Computed values

Calculations on SrHfO3 perovskite (1 Zn_Hf + 1 O vacancy per 8 f.u.) (most stable configuration found, fully relaxed, P1 symmetry, pseudocubic a ≤ b ≤ c) with r2SCAN+rVV10 (remark: not checked against measurements; includes local shifts around the defects) yield a mean polar displacement of Hf along a of 0.036 Å, a mean polar displacement of Hf along b of 0.012 Å, a mean polar displacement of Hf along c of 0.006 Å and an ionic polarization from formal charges of 4.7 μC/cm².